Computed values

[GGA-PBEsol] N₆Sr (P2₁/m) (remark: doubtful): reciprocal of the direction-averaged inverse hole effective mass = 3.267 m₀
[r2SCAN+D3(BJ)] oxammite (C₂H₁₀N₂O₅), biaxial ε∥ = +0.8%, (100) plane (remark: doubtful): reciprocal of the direction-averaged inverse hole effective mass = 4.635 m₀
[r²SCAN] Ag2SbOF5 (Imm2) (remark: doubtful): reciprocal of the direction-averaged inverse hole effective mass = 8.690 m₀
[GGA-PBEsol] RuAsSe (P21/c): reciprocal of the direction-averaged inverse hole effective mass = 0.860 m₀
[GGA-PBEsol] Ca₂GeSe₈SnSr₄ (C2/m), applied [001]–[010] shear of +3.6% (remark: doubtful): reciprocal of the direction-averaged inverse hole effective mass = 0.749 m₀
[SCAN+rVV10] aluminium nitride (AlN) (F4̄3m), pressurized to 6 GPa (remark: doubtful): reciprocal of the direction-averaged inverse hole effective mass = 0.698 m₀
[r2SCAN+D3(BJ)] C₁₂H₁₀Cl₂HgN₂O₄ (P1̄), pressurized to 1 GPa (remark: doubtful): reciprocal of the direction-averaged inverse hole effective mass = 1.873 m₀
[GGA-PBEsol] hollandite TiO2 (I4/m) (remark: doubtful): reciprocal of the direction-averaged inverse hole effective mass = 1.874 m₀; vs experiment: TiO2 (anatase, I41/amd): hole mass = 0.8 m_e